Computed values

At the r2SCAN+D4 level, GeSbSe (space group P2221) shows an E_form of -0.16 eV atom⁻¹.
At the DFT (r2SCAN) level, CuZnSe2 (space group I-42d) shows an E_form of -0.47 eV atom⁻¹.